Task: estimate the PBE result for Ni substituting for Pt in orthorhombic PtSi [Pnma] (1 in 16).
Answer: unit-cell parameter a 5.623 angstrom, length of lattice vector b 3.617 angstrom, length of lattice vector c 5.976 angstrom, ⟨d⟩ from the doped site to its 10 NNs 2.619 angstrom and change in cell volume per atom -1.215 %